At the PET-OMat-S (machine-learned potential) level, LaScFe$_4$ (F$\bar{4}$3m) (+1% strain applied along the [001] axis) shows an E(ε) − E(0) of 0.422 meV atom⁻¹ and a uniaxial tensile stress (negative in compression) of 0.856 GPa.

At the DFT-PBEsol level, Hf$_2$ZrNbO$_8$ (Pmm2) ((001) in-plane biaxial strain of +2%) (remark: doubtful) shows an E(ε) − E(0) of 15.27 meV atom⁻¹.

According to MACE-MPA-0 (machine-learned potential), ordered Hf$_{0.4}$Zr$_{0.6}$O$_2$ (I4/mmm) ((001) in-plane biaxial strain of +3%) has an E(ε) − E(0) of 35.48 meV atom⁻¹ and an average of the two in-plane principal stresses (tension taken as positive) of 16.18 GPa.

At the DFT-PBE level, Ba$_2$Ta$_2$O$_7$ (Imma) ((010) in-plane biaxial strain of +1.5%) shows an E(ε) − E(0) of 4.548 meV atom⁻¹ and an average of the two in-plane principal stresses (tension taken as positive) of 3.365 GPa.